DFT results

Within r2SCAN molecular dynamics, one impact of a neutral 5 eV H atom on hydrogen-terminated silicon (100) in the 2×1 reconstruction (one H at each end of every dimer) (normal incidence, aimed 0.1 Å from the highest Si atom, on a line passing 0.58 Å from an H 1.4 Å above the top and 0.10 Å from an Si at the top, slab at 0 K) (remark: not checked against measurements; the total energy wasn't well conserved; one trajectory, not a mean) is found to have a kinetic energy of the reflected hydrogen atom of 1.52 eV and a ratio of outgoing to incoming kinetic energy for scattered hydrogen of 30.4 %.